At the PET-MAD corrected by r2SCAN+rVV10, by classical dynamics at 300 K level, Cs₂Ag₃TeBr₃ in P2₁ (temperature: 800) shows a linear CTE at 300 K (MD, DFT-corrected potential) of 36.1 ppm/°C.

According to PET-OMat corrected by r2SCAN+rVV10, by classical dynamics at 300 K, Na₂DyCl₅ in P2₁/c (temperature: 800) has a linear CTE at 300 K (MD, DFT-corrected potential) of 39.3 ppm/°C.